Calculated properties

Ba2HFI2 (space group P-4m2, No. 115) was studied in r²SCAN+rVV10 (remark: doubtful), where its hole effective mass mh* harmonically averaged over directions equals 1.828 m_0. Al2GaP2As (space group I-4m2, No. 119) was studied in DFT (LDA), where its hole effective mass mh* harmonically averaged over directions equals 0.253 m_0. Within DFT (LDA), KCsO (space group P4/nmm) (remark: doubtful) is found to have a hole effective mass mh* harmonically averaged over directions of 5.857 m_0. Within DFT-r2SCAN, Na2B2ZrO6 (space group R-3m, No. 166) is found to have a hole effective mass mh* harmonically averaged over directions of 1.702 m_0. GaCu2BSe4 (space group I-4, No. 82) was studied in WC, where its hole effective mass mh* harmonically averaged over directions equals 0.366 m_0. Within DFT-r2SCAN, ordered In0.125Ga0.125Al0.75N (space group P3m1, No. 156) is found to have a hole effective mass mh* harmonically averaged over directions of 0.818 m_0. AlNaCs2BrF5 (space group I4mm, No. 107) was studied in DFT-r2SCAN, where its hole effective mass mh* harmonically averaged over directions equals 1.083 m_0 and its largest normal-mode wavenumber at the simulation cell's Brillouin-zone center equals 594.1 cm^-1. ordered In0.375Ga0.625N (space group P3m1, No. 156) was studied in r²SCAN+D3(BJ), where its hole effective mass mh* harmonically averaged over directions equals 0.457 m_0. Cd3SbBr3 (space group Pm) was studied in DFT-r2SCAN, where its hole effective mass mh* harmonically averaged over directions equals 0.250 m_0. PdAs2 (space group C2/c, No. 15) was studied in EV93, where its hole effective mass mh* harmonically averaged over directions equals 0.246 m_0. ZnNa2GeTe4 (space group I-4, No. 82) was studied in SCAN+rVV10, where its hole effective mass mh* harmonically averaged over directions equals 0.407 m_0. RaBaSe2 (space group Pmmn, No. 59) (2/2 superlattice) was studied in DFT-PBEsol, where its hole effective mass mh* harmonically averaged over directions equals 0.451 m_0, its GH equals 21.42 GPa, its Young's modulus (Voigt–Reuss–Hill average) equals 54.27 GPa, its νH equals 0.267, its polycrystalline longitudinal sound velocity equals 3.382 km s⁻¹ and its transverse wave speed cT in a polycrystalline solid equals 1.907 km s⁻¹.